Simulation summary

| Compound | Symmetry | Case | Theory | Remark | Surface energy [J/m2] |
|---|---|---|---|---|---|
| Hf5SnSb2 | I4/mcm | (101) surface, 12.5 Å film | HSE06 hybrid DFT | doubtful: it includes the strain energy of another functional's geometry | 1.31 |
| monoclinic Cd₂ZnTe₃(010) surface | Cc | 20.2 Å thick film | r2SCAN meta-GGA | - | 0.28 |